First-principles data

Compound  Case  Functional  Remark  Isotropic ²⁹Si hyperfine coupling a [MHz]  Axial ²⁹Si hyperfine coupling b (A∥ = a + 2b) [MHz]
c-Si  Mo_i, charge +1, spin 1/2, about C3v symmetry, nucleus: Si with 4 Si at 2.34 to 2.46 Å and 1 Mo at 2.44 Å, 2.44 Å from the atom with the most spin, mean of 3 alike  PBEsol on HSE06 geometries  sensitive to the k-mesh; the isotropic part lacks core polarization  -0.37  -1.54